Simulation summary

With r²SCAN, we obtain for Be₂PN₃ (#9) a shear modulus of 196 GPa and a Young's modulus of 458 GPa. With r²SCAN, we obtain for the point defect Vac_S× in CuNd₂KS₄ (#63) (remark: 4f moments left out) a change of the net moment by a vacancy of 0.00 μB.